Simulation summary

Crystal & Case & Theory & Remark & Result \\
\hline
bare cubic TaN(100), distorted & reaction SiMe2(NMe2)2 → C6H17N2Si* + H* (by C-H scission, with the H going to the surface's N; SiMe2(NMe2)2 = bis(dimethylamino)dimethylsilane), supercell area of 1.54 nm² & r2SCAN+rVV10 & a structure isn't fully relaxed; the ideal slab's distortion is peculiar to this cell & d_TS(H–N) of the bond formed in the reaction 1.35 angstrom; d_TS(C–H) of the bond cleaved in the reaction 1.50 angstrom; lower bound on the imaginary frequency of the transition state 1460 cm^-1 \\
bare TiN(100) & reaction NiCp2 → C10H9Ni* + H* (by C-H scission, with the H going to the surface's N; NiCp2 = bis(cyclopentadienyl)nickel), 1.16 nm² cell & r2SCAN+rVV10 & - & d_TS(H–N) of the bond formed in the reaction 1.36 angstrom; d_TS(C–H) of the bond cleaved in the reaction 1.41 angstrom; lower bound on the imaginary frequency of the transition state 1249 cm^-1 \\
clean (001) surface of C54-type TiSi2 & reaction C6H6N* + H2 → aniline + H* at a full inhibitor layer of aniline (bound by aniline → C6H6N* + H*; 4.5 per nm²), supercell area of 1.57 nm² & r2SCAN+rVV10 & the slab has a lower form & d_TS(H–N) of the bond formed in the reaction 1.54 angstrom; H-H distance at the transition state, for a bond that the reaction breaks 0.88 angstrom; d_TS(N–Ti) of the bond cleaved in the reaction 2.07 angstrom; lower bound on the imaginary frequency of the transition state 758 cm^-1; ZPE correction to E_TS (reference: separated reactants) 0.10 eV \\
a-WO3 surface (4.1 OH nm⁻²) representing the native oxide of tungsten & reaction O-H* + Mo(NMe2)4 → O-Mo(NMe2)3* + HNMe2 (Mo(NMe2)4 = tetrakis(dimethylamido)molybdenum), supercell area of 1.46 nm² & r2SCAN+rVV10 & one patch of a glass that a learned potential made & d_TS(H–N) of the bond formed in the reaction 1.51 angstrom; d_TS(Mo–O) of the bond formed in the reaction 2.12 angstrom; d_TS(O–H) of the bond cleaved in the reaction 1.06 angstrom; d_TS(Mo–N) of the bond cleaved in the reaction 2.05 angstrom; lower bound on the imaginary frequency of the transition state 164 cm^-1; ZPE correction to E_TS (reference: separated reactants) 0.05 eV \\